LaBO3 (lanthanum borate) (P-1); r2SCAN; elastic constant (C11): 217 GPa; elastic constant (C12): 78.0 GPa; elastic constant (C13): 80.5 GPa; elastic constant (C22): 217 GPa; elastic constant (C23): 55.8 GPa; elastic constant (C33): 190 GPa
Cu4La3Si4 (Immm); r2SCAN; elastic constant (C44): 58.1 GPa; elastic constant (C55): 63.4 GPa; elastic constant (C66): 59.3 GPa
Ge4PtRh2 (C2/m); r2SCAN; elastic constant (C46): 8.4 GPa
CsCrP2S7 (C2); r2SCAN; elastic constant (C46): -0.3 GPa